DFT results

PBEsol predicts that a (11-20)-oriented ordered Ba0.5Ca0.5S surface (space group P63/mmc, hexagonal) (4.2 Å film) has a γ_surf of 0.58 J m⁻².
HSE06 gives a (110)-oriented Br4Cs2F2Ta surface (space group C2/m, monoclinic) (6.1 Å film) (remark: doubtful: it includes the strain energy of another functional's geometry) a γ_surf of 0.05 J m⁻².
BEEF-vdW gives a (010)-oriented O6SnTa2 surface (space group C2/m, monoclinic) (7.7 Å film) (remark: doubtful: it includes the strain energy of another functional's geometry) a γ_surf of 0.62 J m⁻².
r²SCAN+SOC predicts that the (110) surface of TaMo (space group P4mm) (9.0 Å film) (remark: doubtful: it includes the strain energy of another functional's geometry) has a γ_surf of 2.89 J m⁻².
AM05 gives a (001)-oriented Au5In2 surface (space group C2/c, monoclinic) (11.3 Å film) (remark: doubtful: it includes the strain energy of another functional's geometry) a γ_surf of 1.25 J m⁻².
rev-vdW-DF2 gives a (100)-oriented Ge2InPd7 surface (space group I4/mmm, tetragonal) (4.0 Å film) (remark: doubtful: it includes the strain energy of another functional's geometry) a γ_surf of 1.46 J m⁻².
PBEsol gives the (100) surface of SrIrNiSb2 (space group P4/nmm) (13.6 Å film) a γ_surf of 0.84 J m⁻².
SevenNet-0 (machine-learned potential) predicts that a (001)-oriented SSn surface (space group P212121, orthorhombic) (19.4 Å film) has a γ_surf of 0.12 J m⁻².
mBEEF gives the (010) surface of Cs2TiF4Cl2 (space group C2/m) (13.7 Å film) (remark: doubtful: it includes the strain energy of another functional's geometry) a γ_surf of 0.15 J m⁻².
rMS-RPBEl predicts that a (11-20)-oriented Br6SnZr surface (space group R-3, rhombohedral) (10.2 Å film) (remark: doubtful: it includes the strain energy of another functional's geometry) has a γ_surf of 0.00 J m⁻².
PBEsol gives a (100)-oriented Si2Ta2Ti surface (space group P4/mbm, tetragonal) (9.9 Å film) a γ_surf of 3.08 J m⁻².
r²SCAN+D3(BJ)-ATM gives a (100)-oriented Ag2GaZn8 surface (space group C2/m, monoclinic) (6.7 Å film) a γ_surf of 1.13 J m⁻².
mBEEF gives the (100) surface of Pd3In (space group Pmmn) (6.9 Å film) (remark: doubtful: it includes the strain energy of another functional's geometry) a γ_surf of 1.10 J m⁻².
r²SCAN predicts that the (0001) surface of V3Ru2Fe2 (space group R-3m) (11.8 Å film) (remark: doubtful) has a γ_surf of 2.70 J m⁻².
PBEsol gives the (11-20) surface of AgSnBi (space group R-3m) (4.5 Å film) a γ_surf of 0.51 J m⁻².
r²SCAN gives a (010)-oriented CuLa2Pd surface (space group Amm2, orthorhombic) (7.9 Å film) a γ_surf of 0.98 J m⁻².
HSE06 gives a (010)-oriented Cu5PdY6 surface (space group Cmmm, orthorhombic) (7.3 Å film) (remark: doubtful: it includes the strain energy of another functional's geometry) a γ_surf of 1.18 J m⁻².
PBEsol predicts that a (010)-oriented Ba2O4Si surface (space group P21/m, monoclinic) (11.4 Å film) has a γ_surf of 0.57 J m⁻².
HSE06 gives the (10-10) surface of Mn6Ge2P (space group P-62m) (5.5 Å film) (remark: doubtful: it includes the strain energy of another functional's geometry) a γ_surf of 1.23 J m⁻².
r²SCAN predicts that the (100) surface of TaSn2 (space group Fddd) (4.2 Å film) has a γ_surf of 1.41 J m⁻².
PBEsol gives a (100)-oriented ordered In0.8Al0.2P0.8Sb0.2 surface (space group I-4m2, tetragonal) (6.3 Å film) a γ_surf of 0.69 J m⁻².
HSE06 gives the (100) surface of Y2Mo2Ge2C (space group C2/m) (13.7 Å film) (remark: doubtful: it includes the strain energy of another functional's geometry) a γ_surf of 2.44 J m⁻².
rev-vdW-DF2 gives a (100)-oriented arsenopyrite-type P2Rh surface (10.6 Å film) (remark: doubtful: it includes the strain energy of another functional's geometry) a γ_surf of 1.38 J m⁻².
optB88-vdW predicts that a (110)-oriented AgRhTi4 surface (space group P4/mmm, tetragonal) (6.4 Å film) (remark: doubtful: it includes the strain energy of another functional's geometry) has a γ_surf of 2.26 J m⁻².
HSE06 gives a (100)-oriented Ag2AuIn2Pd2 surface (space group C2/m, monoclinic) (13.7 Å film) (remark: doubtful: it includes the strain energy of another functional's geometry) a γ_surf of 0.97 J m⁻².
PBEsol gives a (101)-oriented scheelite NbO4Y surface (9.3 Å film) a γ_surf of 1.11 J m⁻².
GAM predicts that a (101)-oriented Al5Cu2 surface (space group I4/mmm, tetragonal) (8.3 Å film) (remark: doubtful: it includes the strain energy of another functional's geometry) has a γ_surf of 1.95 J m⁻².
LDA gives the (100) surface of LaNi2SnP (space group P4/nmm) (4.3 Å film) (remark: doubtful: it includes the strain energy of another functional's geometry) a γ_surf of 1.23 J m⁻².
rev-vdW-DF2 predicts that the (110) surface of Rh5Zn4Si (space group P4/mmm) (4.2 Å film) (remark: doubtful: it includes the strain energy of another functional's geometry) has a γ_surf of 1.90 J m⁻².
r²SCAN+rVV10 gives a (10-10)-oriented GeNi2Zn2 surface (space group P-3m1, trigonal) (10.2 Å film) (remark: doubtful: it includes the strain energy of another functional's geometry) a γ_surf of 1.98 J m⁻².
r²SCAN+rVV10 predicts that a (100)-oriented CrCuO3SSr2 surface (space group P4/nmm, tetragonal) (5.8 Å film) (remark: doubtful: it includes the strain energy of another functional's geometry) has a γ_surf of 1.20 J m⁻².
revTPSS gives a (010)-oriented AlLiSe2 surface (space group Pna21, orthorhombic) (16.5 Å film) (remark: doubtful: it includes the strain energy of another functional's geometry) a γ_surf of 0.45 J m⁻².